Calculated properties

r²SCAN+rVV10 gives WSeBr3 (C2/m) a density ρ of 6.22 g/cm^3 and a cohesive energy per atom of 3.68 eV per atom. r²SCAN+rVV10 gives MoRuCoO6 (P42nm) a density ρ of 6.56 g/cm^3, a cohesive energy per atom of 5.51 eV per atom and a density of states at the Fermi level of 0.041 per eV per atom. r²SCAN+U predicts that VO2 (P21/c) has a highest magnetic moment on any atom of 0.80 Bohr magnetons, a saturation magnetisation μ_0M_s of 0.35 T and a lowest energy among non-FM spin configurations, referenced to FM of 15 meV per magnetic atom. DFT-r2SCAN predicts that Th3Mn2Co2Si4 (Immm) has a formation enthalpy of -0.65 eV per atom.